Computed values

Crystal, Symmetry, Case, Functional, Remark, Result, measured
rubidium disilicate, C2/c, temperature: 300, HSE, -, "lattice thermal conductivity along the most conductive direction at 300 K from the Boltzmann transport equation with HSE06 0.54 W/m·K; average lattice thermal conductivity without isotope scattering at 300 K from the Boltzmann transport equation using HSE06 0.49 W/m·K; four-phonon scattering rate normalized to the total rate for heat-carrying phonons at 300 K (BTE at the HSE06 level) 26.5 %; κ-weighted median phonon MFP (HSE06, BTE, 300 K) 1.7 nm; κL along a at 300 K (HSE06, BTE) 0.51 W/m·K; lattice thermal conductivity along the b axis at 300 K from the Boltzmann transport equation with HSE06 0.49 W/m·K", -
calcite-type VBO3, R-3c, temperature: 300, HSE, without scattering by spins, "lattice thermal conductivity along the most conductive direction at 300 K from the Boltzmann transport equation with HSE06 34.55 W/m·K; average lattice thermal conductivity without isotope scattering at 300 K from the Boltzmann transport equation using HSE06 34.07 W/m·K; κL along a at 300 K (HSE06, BTE) 34.55 W/m·K; lattice thermal conductivity along the b axis at 300 K from the Boltzmann transport equation with HSE06 34.55 W/m·K; HSE06 lattice thermal conductivity κ_lat in the c direction at 300 K from the phonon Boltzmann equation 32.16 W/m·K", -
NiPd₄O₅, P4₂/m, temperature: 300, HSE, "without scattering by spins, k-mesh untested", "lattice thermal conductivity along the most conductive direction at 300 K from the Boltzmann transport equation with HSE06 63.43 W/m·K; average lattice thermal conductivity without isotope scattering at 300 K from the Boltzmann transport equation using HSE06 64.75 W/m·K; κL along a at 300 K (HSE06, BTE) 56.75 W/m·K; lattice thermal conductivity along the b axis at 300 K from the Boltzmann transport equation with HSE06 56.75 W/m·K; HSE06 lattice thermal conductivity κ_lat in the c direction at 300 K from the phonon Boltzmann equation 63.43 W/m·K", -
B1 magnesium monoxide, -, temperature: 300, HSE, -, "lattice thermal conductivity along the most conductive direction at 300 K from the Boltzmann transport equation with HSE06 54.30 W/m·K; average lattice thermal conductivity without isotope scattering at 300 K from the Boltzmann transport equation using HSE06 60.98 W/m·K; four-phonon scattering rate normalized to the total rate for heat-carrying phonons at 300 K (BTE at the HSE06 level) 10.5 %; κ-weighted median phonon MFP (HSE06, BTE, 300 K) 43.5 nm; κL along a at 300 K (HSE06, BTE) 54.30 W/m·K; lattice thermal conductivity along the b axis at 300 K from the Boltzmann transport equation with HSE06 54.30 W/m·K", "thermal conductivity 37 W/(m K) (magnesia, 298 K)"
Na2PbNiO4, C2/c, temperature: 300, HSE, without scattering by spins, "lattice thermal conductivity along the most conductive direction at 300 K from the Boltzmann transport equation with HSE06 4.80 W/m·K; average lattice thermal conductivity without isotope scattering at 300 K from the Boltzmann transport equation using HSE06 3.56 W/m·K; κL along a at 300 K (HSE06, BTE) 3.13 W/m·K; lattice thermal conductivity along the b axis at 300 K from the Boltzmann transport equation with HSE06 2.80 W/m·K; HSE06 lattice thermal conductivity κ_lat in the c direction at 300 K from the phonon Boltzmann equation 4.47 W/m·K", -
MgSn₂O₃, Pnma, -, HSE, -, lattice thermal conductivity along the most conductive direction at 300 K from the Boltzmann transport equation with HSE06 3.55 W/m·K, -
MgRh₂S₄, Fd3̄m, temperature: 300, HSE, -, "lattice thermal conductivity along the most conductive direction at 300 K from the Boltzmann transport equation with HSE06 31.12 W/m·K; average lattice thermal conductivity without isotope scattering at 300 K from the Boltzmann transport equation using HSE06 31.49 W/m·K; four-phonon scattering rate normalized to the total rate for heat-carrying phonons at 300 K (BTE at the HSE06 level) 3.1 %; κ-weighted median phonon MFP (HSE06, BTE, 300 K) 230.4 nm; κL along a at 300 K (HSE06, BTE) 31.12 W/m·K; lattice thermal conductivity along the b axis at 300 K from the Boltzmann transport equation with HSE06 31.12 W/m·K", -
AgBiS2, C2/c, temperature: 300, HSE, -, "lattice thermal conductivity along the most conductive direction at 300 K from the Boltzmann transport equation with HSE06 0.80 W/m·K; average lattice thermal conductivity without isotope scattering at 300 K from the Boltzmann transport equation using HSE06 0.62 W/m·K; four-phonon scattering rate normalized to the total rate for heat-carrying phonons at 300 K (BTE at the HSE06 level) 22.4 %; κ-weighted median phonon MFP (HSE06, BTE, 300 K) 13.0 nm; κL along a at 300 K (HSE06, BTE) 0.67 W/m·K; lattice thermal conductivity along the b axis at 300 K from the Boltzmann transport equation with HSE06 0.54 W/m·K", "AgBiS2 (phase not stated): thermal conductivity 0.68 W/(m K) (298 K, lattice part, n-type)"
Cu₆SnTa₆SiO₂₂, R3̄, temperature: 300, HSE, -, "lattice thermal conductivity along the most conductive direction at 300 K from the Boltzmann transport equation with HSE06 2.18 W/m·K; average lattice thermal conductivity without isotope scattering at 300 K from the Boltzmann transport equation using HSE06 1.74 W/m·K; four-phonon scattering rate normalized to the total rate for heat-carrying phonons at 300 K (BTE at the HSE06 level) 30.9 %; κ-weighted median phonon MFP (HSE06, BTE, 300 K) 3.8 nm; κL along a at 300 K (HSE06, BTE) 1.51 W/m·K; lattice thermal conductivity along the b axis at 300 K from the Boltzmann transport equation with HSE06 1.51 W/m·K", -
Zn₂InPSe₂, P3m1, temperature: 300, HSE, -, "lattice thermal conductivity along the most conductive direction at 300 K from the Boltzmann transport equation with HSE06 13.90 W/m·K; average lattice thermal conductivity without isotope scattering at 300 K from the Boltzmann transport equation using HSE06 14.05 W/m·K; four-phonon scattering rate normalized to the total rate for heat-carrying phonons at 300 K (BTE at the HSE06 level) 14.8 %; κ-weighted median phonon MFP (HSE06, BTE, 300 K) 118.8 nm; κL along a at 300 K (HSE06, BTE) 13.90 W/m·K; lattice thermal conductivity along the b axis at 300 K from the Boltzmann transport equation with HSE06 13.90 W/m·K", -
Be₂GeSiN₄, P2₁, -, HSE, -, lattice thermal conductivity along the most conductive direction at 300 K from the Boltzmann transport equation with HSE06 78.16 W/m·K, -
Hf₂Ta₂O₉, Amm2, "temperature: 300, grain: 20", HSE, -, "lattice thermal conductivity along the most conductive direction at 300 K from the Boltzmann transport equation with HSE06 15.37 W/m·K; average lattice thermal conductivity without isotope scattering at 300 K from the Boltzmann transport equation using HSE06 10.75 W/m·K; four-phonon scattering rate normalized to the total rate for heat-carrying phonons at 300 K (BTE at the HSE06 level) 10.0 %; κ-weighted median phonon MFP (HSE06, BTE, 300 K) 23.9 nm; κL along a at 300 K (HSE06, BTE) 12.08 W/m·K; lattice thermal conductivity along the b axis at 300 K from the Boltzmann transport equation with HSE06 4.75 W/m·K", -
chalcopyrite zinc germanium dinitride, -, temperature: 300, HSE, -, "lattice thermal conductivity along the most conductive direction at 300 K from the Boltzmann transport equation with HSE06 70.60 W/m·K; average lattice thermal conductivity without isotope scattering at 300 K from the Boltzmann transport equation using HSE06 71.76 W/m·K; four-phonon scattering rate normalized to the total rate for heat-carrying phonons at 300 K (BTE at the HSE06 level) 3.2 %; κ-weighted median phonon MFP (HSE06, BTE, 300 K) 310.7 nm; κL along a at 300 K (HSE06, BTE) 62.95 W/m·K; lattice thermal conductivity along the b axis at 300 K from the Boltzmann transport equation with HSE06 62.95 W/m·K", -
CuPd₃O₄, Pmna, temperature: 300, HSE, without scattering by spins, "lattice thermal conductivity along the most conductive direction at 300 K from the Boltzmann transport equation with HSE06 79.69 W/m·K; average lattice thermal conductivity without isotope scattering at 300 K from the Boltzmann transport equation using HSE06 81.12 W/m·K; κL along a at 300 K (HSE06, BTE) 79.69 W/m·K; lattice thermal conductivity along the b axis at 300 K from the Boltzmann transport equation with HSE06 67.32 W/m·K; HSE06 lattice thermal conductivity κ_lat in the c direction at 300 K from the phonon Boltzmann equation 75.75 W/m·K", -
MgZn₂O₃, P6₃mc, temperature: 300, HSE, -, "lattice thermal conductivity along the most conductive direction at 300 K from the Boltzmann transport equation with HSE06 44.89 W/m·K; average lattice thermal conductivity without isotope scattering at 300 K from the Boltzmann transport equation using HSE06 42.55 W/m·K; four-phonon scattering rate normalized to the total rate for heat-carrying phonons at 300 K (BTE at the HSE06 level) 7.1 %; κ-weighted median phonon MFP (HSE06, BTE, 300 K) 124.2 nm; κL along a at 300 K (HSE06, BTE) 44.89 W/m·K; lattice thermal conductivity along the b axis at 300 K from the Boltzmann transport equation with HSE06 44.89 W/m·K", -
Ga₂SiS, I4̄2d, temperature: 300, HSE, -, "lattice thermal conductivity along the most conductive direction at 300 K from the Boltzmann transport equation with HSE06 12.98 W/m·K; average lattice thermal conductivity without isotope scattering at 300 K from the Boltzmann transport equation using HSE06 12.36 W/m·K; four-phonon scattering rate normalized to the total rate for heat-carrying phonons at 300 K (BTE at the HSE06 level) 9.2 %; κ-weighted median phonon MFP (HSE06, BTE, 300 K) 172.7 nm; κL along a at 300 K (HSE06, BTE) 11.81 W/m·K; lattice thermal conductivity along the b axis at 300 K from the Boltzmann transport equation with HSE06 11.81 W/m·K", -